DFT results

Formula  Space group  Case  Method  Mean density of states in a window of roughly ±0.4 eV centred on EF [states/eV per atom]
WGeSi  I4mm, No. 107  Al_Ge, 1 in every 9 substituted  optB88-vdW  0.219
TiMoSe4  P-6m2  Sc substituting for Mo, 1 in 4  LDA  0.568
LaB6 (lanthanum hexaboride)  Pm-3m, No. 221  neutral La_i, 28-atom host supercell  r²SCAN  0.207
Zr8N5  P-4m2  Sn substituting for Zr (site 1 of 4), 12.5% Sn  GGA-PBEsol  0.480